DFT results

When a neutral vacant Sn site (site 1 of 3) in Ag3 Cu1 La2 Sn4 in No. 115 (relative to the pure elements, supercell of 30 atoms) is calculated with HSE06 (remark: doubtful: it includes the strain energy of another functional's geometry), the formation enthalpy is 0.70 eV.
We ran r2SCAN on a neutral vacant S site (next to 4 Cd) in Cd2 S2 Se1 Zn1 in No. 8 (relative to the pure elements, supercell of 24 atoms) and found that its formation enthalpy is 2.63 eV.
When neutral antisite Al on the Ni sublattice in Al2 Au3 Ni1 Zr2 in No. 156 (relative to the pure elements, supercell of 32 atoms) is calculated with r2SCAN, the formation enthalpy is 0.78 eV.
We ran HSE06+D3(BJ) on a neutral Se-on-Te antisite (next to 3 Pt) in ZrPt2Se4Te2 in P3m1 (36-atom cell, from the pure elements) (remark: doubtful: it includes the strain energy of another functional's geometry) and found that its formation enthalpy is 0.08 eV.
When a neutral vacant As site in As2 Ba2 Mn1 O2 Zn2 in No. 139 (relative to the pure elements, supercell of 36 atoms) is calculated with LDA (remark: doubtful: it includes the strain energy of another functional's geometry), the formation enthalpy is 2.67 eV.
When a neutral vacant Ni site (12-fold site) in Ni12 P5 in No. 2 (34-atom supercell, P-rich conditions) is calculated with SevenNet-0 (machine-learned potential), the formation enthalpy is -0.08 eV.
We ran SCAN+rVV10 on neutral antisite Zn on the Cd sublattice (site 2 of 4) in Cd4 Hg1 Te6 Zn1 in No. 8 (relative to the pure elements, supercell of 36 atoms) (remark: doubtful: it includes the strain energy of another functional's geometry) and found that its formation enthalpy is 0.19 eV.
We ran PET-OMat-S (machine-learned potential) on a neutral vacant Ru site in Al6 Co2 Rh3 Ru1 in No. 123 (relative to the pure elements, supercell of 48 atoms) and found that its formation enthalpy is 1.44 eV.
When neutral antisite W on the Se sublattice (site 2 of 3) in S5 Se3 Sn3 W1 in No. 8 (relative to the pure elements, supercell of 24 atoms) is calculated with HSE06 (remark: doubtful: it includes the strain energy of another functional's geometry), the formation enthalpy is 3.97 eV.
We ran BEEF-vdW on neutral H in an interstitial position in Ni2 Pt2 W1 in No. 12 (relative to the pure elements, supercell of 30 atoms) (remark: doubtful: it includes the strain energy of another functional's geometry) and found that its formation enthalpy is 0.61 eV.
We ran r2SCAN on a neutral vacant Ca site in Br4 Ca1 Sn1 in No. 12 (relative to the pure elements, supercell of 36 atoms) (remark: doubtful: it includes the strain energy of another functional's geometry) and found that its formation enthalpy is 6.30 eV.
When a neutral vacant S site (5-fold site) in Ge1 S5 Sr4 in No. 79 (relative to the pure elements, supercell of 40 atoms) is calculated with PET-MAD-S 1.6 (machine-learned potential), the formation enthalpy is 3.98 eV.
We ran MACE-MPA-0+D3(BJ) (machine-learned potential) on a neutral vacant Mg site (4-fold site) in Mg4 Rb1 Sb3 in No. 166 (relative to the pure elements, supercell of 32 atoms) and found that its formation enthalpy is 1.09 eV.
When a neutral vacant La site in ordered LaAs0.5Sb0.5 in No. 194 (relative to the pure elements, supercell of 32 atoms) is calculated with PBEsol, the formation enthalpy is 5.43 eV.
We ran r²SCAN+rVV10 on neutral antisite Te on the Fe sublattice in half-Heusler TiFeTe (relative to the pure elements, supercell of 48 atoms) and found that its formation enthalpy is 6.91 eV.
When a neutral Pt-on-Si antisite in ScPt5Si in P4/mmm (28-atom cell, from the pure elements) is calculated with TM (remark: doubtful: it includes the strain energy of another functional's geometry), the formation enthalpy is 4.27 eV.